According to GGA-PBE, Ga2AlP2Sb(100) [No. 119] (6.1 Å thick) has an average nearest-neighbor distance of 2.429 Å, a slab thickness d between the centres of the outermost atoms of 4.916 Å and a minimum distance between any two atoms of 2.372 Å.
According to GGA-PBEsol, rock-salt TiN(001) (10.5 Å thick) has an average nearest-neighbor distance of 2.060 Å, a slab thickness d between the centres of the outermost atoms of 8.542 Å and a minimum distance between any two atoms of 1.993 Å.
According to PBE+D3(BJ), Si3C2Ge(100) [No. 44] (9.7 Å thick) (remark: doubtful: it includes the strain energy of another functional's geometry) has a surface energy of 1.63 J/m².
At the GGA-PBEsol level, perovskite LaRhO3 shows an a of 5.769 Å, a b of 7.833 Å and a lattice constant c of 5.425 Å. As measured, it has a = 3.94 Å (perovskite type, on the paper's own axes).